Simulation summary

At the r2SCAN level, GaB2NAs2 in P3m1 shows a volume of 13.1 Å³ per atom. According to PBEsol, Ca3AsClBr2 in P4/mmm has a volume of 27.9 Å³ per atom.